First-principles data

Task: estimate the DFT-r2SCAN result for cubic Fe-Co compound Fe9Co7 (space group No. 221).
Answer: magnetic moment 2.41 μB/atom

Task: estimate the r2SCAN+rVV10 result for orthorhombic lanthanum zinc oxide La5Zn2O2 (space group No. 46).
Answer: magnetic moment 0.00 μB/atom

Q: What does DFT-r2SCAN give for trigonal C1 N2 Zr6 (space group No. 162) (remark: the magnetic order is undecided)?
A: The magnetic moment is 0.23 μB/atom.

Q: What does DFT-r2SCAN give for monoclinic barium copper indium fluoride BaCuInF7 (space group No. 15) (remark: the magnetic order is undecided)?
A: The magnetic moment is 0.10 μB/atom.

Q: What does DFT-r2SCAN give for tetragonal ordered Sr0.5Ca0.5Si2 (space group No. 119)?
A: The magnetic moment is 0.00 μB/atom.

Q: What does DFT-r2SCAN give for orthorhombic ruthenium silicide RuSi2 (space group No. 64)?
A: The magnetic moment is 0.00 μB/atom.

Task: estimate the r2SCAN+rVV10 result for orthorhombic scandium titanium oxide Sc2TiO5 (space group No. 63).
Answer: magnetic moment 0.00 μB/atom

Task: estimate the DFT-r2SCAN result for monoclinic Cs-Tl-Pb compound CsTlPb (space group No. 8).
Answer: magnetic moment 0.00 μB/atom

Task: estimate the r2SCAN+U+rVV10 result for ScTe2 (space group Immm).
Answer: magnetic moment 0.00 μB/atom

Q: What does DFT-r2SCAN give for tetragonal B1 Ba1 Cu1 La1 O5 (space group No. 100)?
A: The magnetic moment is 0.00 μB/atom.

Task: estimate the DFT-r2SCAN result for monoclinic ordered Mg0.125Zn0.875O (space group No. 8).
Answer: magnetic moment 0.00 μB/atom

Q: What does DFT-r2SCAN give for hexagonal scandium manganese silicide ScMn6Si6 (space group No. 191)?
A: The magnetic moment is 0.00 μB/atom.